First-principles data

Compound & Symmetry & System & Method & Remark & Result \\
\hline
ZrTiN & Pmn21 & - & revPBE & - & density of states N(E) averaged over approximately E$_F$ ± 0.4 eV 0.541 states/eV per atom \\
ordered CuAl$_{0.5}$In$_{0.5}$O$_2$ & P3m1 & 1/1 superlattice & DFT-LDA & doubtful: the run may have ended in a false, metastable or unconverged electronic or spin state & density of states N(E) averaged over approximately E$_F$ ± 0.4 eV 0.437 states/eV per atom; spin polarization near the Fermi level -34.67 %; maximum local spin moment 0.521 μB \\
alpha-Ti & - & - & AM05 & doubtful: the average over energy may be far from the value at the Fermi level itself, and can even change the other way & density of states N(E) averaged over approximately E$_F$ ± 0.4 eV 1.184 states/eV per atom \\
BaSrTiRuO$_6$ & P4mm & 1/1 superlattice & DFT (PBEsol) & doubtful & density of states N(E) averaged over approximately E$_F$ ± 0.4 eV 0.367 states/eV per atom; maximum local spin moment 0.003 μB \\
MnSnNP & P3m1 & - & DFT (PBEsol) & - & density of states N(E) averaged over approximately E$_F$ ± 0.4 eV 0.511 states/eV per atom; spin polarization near the Fermi level -22.01 %; maximum local spin moment 1.999 μB \\
ZrNbCN & P4mm & 4 + 4 superlattice & DFT (PBEsol) & - & density of states N(E) averaged over approximately E$_F$ ± 0.4 eV 0.353 states/eV per atom \\
ordered Hf$_{0.25}$Zr$_{0.75}$N & Cmmm & - & DFT-LDA & - & density of states N(E) averaged over approximately E$_F$ ± 0.4 eV 0.330 states/eV per atom \\
IrPtNi2GeSi3 & Pm & 2 + 2 superlattice & DFT (PBEsol) & - & density of states N(E) averaged over approximately E$_F$ ± 0.4 eV 0.269 states/eV per atom \\
Fe$_2$MnCoPd$_2$Ni$_2$ & Pmmm & 2/2 superlattice & DFT (PBEsol) & - & density of states N(E) averaged over approximately E$_F$ ± 0.4 eV 1.014 states/eV per atom; spin polarization near the Fermi level -21.98 %; maximum local spin moment 2.965 μB \\
Mn2Cd2AsPI2 & P3m1 & 1 + 1 superlattice & r²SCAN+rVV10 & - & density of states N(E) averaged over approximately E$_F$ ± 0.4 eV 0.277 states/eV per atom; spin polarization near the Fermi level -0.85 %; maximum local spin moment 4.271 μB \\
MoWSi2C4 & P3m1 & 2 + 2 superlattice & DFT (PBEsol) & - & density of states N(E) averaged over approximately E$_F$ ± 0.4 eV 0.419 states/eV per atom \\
Ta$_2$CuAgS$_4$ & P3m1 & 2/2 superlattice & vdW-DF-cx & - & density of states N(E) averaged over approximately E$_F$ ± 0.4 eV 0.105 states/eV per atom \\